First-principles data

Tl2AgF6 [P42/mnm] by r²SCAN => absorption cross section per unit volume of a small sphere in water from 400 to 700 nm 14 μm²/μm³, absorption cross section per unit volume of a small sphere in water from 700 to 1350 nm 27 μm²/μm³
Pt5Zn [Cmmm] by r²SCAN => absorption cross section per unit volume of a small sphere in water from 400 to 700 nm 12 μm²/μm³, absorption cross section per unit volume of a small sphere in water from 700 to 1350 nm 2.6 μm²/μm³
rhombohedral Zn4Ni3 [No. 166] by r²SCAN => absorption cross section per unit volume of a small sphere in water from 400 to 700 nm 22 μm²/μm³, absorption cross section per unit volume of a small sphere in water from 700 to 1350 nm 4.6 μm²/μm³
Cu6Zn [R-3] by r²SCAN => absorption cross section per unit volume of a small sphere in water from 400 to 700 nm 29 μm²/μm³, absorption cross section per unit volume of a small sphere in water from 700 to 1350 nm 0.76 μm²/μm³
tetragonal Pt3RhCa2As4 [No. 115] by r²SCAN => absorption cross section per unit volume of a small sphere in water from 400 to 700 nm 23 μm²/μm³, absorption cross section per unit volume of a small sphere in water from 700 to 1350 nm 5.7 μm²/μm³
orthorhombic ZnRhNb [No. 44] by r²SCAN => absorption cross section per unit volume of a small sphere in water from 400 to 700 nm 12 μm²/μm³, absorption cross section per unit volume of a small sphere in water from 700 to 1350 nm 5.0 μm²/μm³
BaScF6 [R-3m] by r²SCAN => absorption cross section per unit volume of a small sphere in water from 400 to 700 nm 0.54 μm²/μm³, absorption cross section per unit volume of a small sphere in water from 700 to 1350 nm 12 μm²/μm³
HfTeS [P3m1] by r²SCAN+rVV10 => absorption cross section per unit volume of a small sphere in water from 400 to 700 nm 19 μm²/μm³, absorption cross section per unit volume of a small sphere in water from 700 to 1350 nm 1.5 μm²/μm³